Computed values

Q: What does transition-state theory on rev-vdW-DF2//r2SCAN+rVV10 (no better than guessing on published processes) give for the initial uptake of BCl3 with no inhibitor on bare Si(100), with buckled dimers (p(2×2)) versus amorphous Si3N4 with 4.3 NH2 and 4.3 NH per nm² (P_prec = 10 Pa) (remark: this method missed its lab check on sticking probabilities; first steps on ideal surfaces, not a film's selectivity; one patch of a glass that a learned potential made; the slab has a lower form; this approach missed its lab check on selectivity; uptake on bare Si may be too high)?
A: The log10 of the uptake rate on bare Si over that on Si3N4 (400 °C) is -0.8.